Calculated properties

Crystal, Symmetry, System, Functional, Result
PtPdCuSn, "I-4m2, no. 119", "Mn incorporated on the Pt sublattice, 1 in 8", r²SCAN, density of states within about 0.4 eV of the Fermi level 0.376 states/eV per atom; spin polarisation near the Fermi level -2.13 %; net spin moment of the cell 3.104 μB; largest spin moment on one atom 3.911 μB
ScSbSeTe2, "C2/m, no. 12", -, r²SCAN, density of states within about 0.4 eV of the Fermi level 0.177 states/eV per atom